Formula, Symmetry, Method, Atomic volume [Å^3/atom]
TlGaF₆, "R3̄, No. 148", PET-MAD-S 1.6 (machine-learned potential), 13.3
Ba₃La₃AlGa₂Si₃, "C2, No. 5", HSEsol, 29.5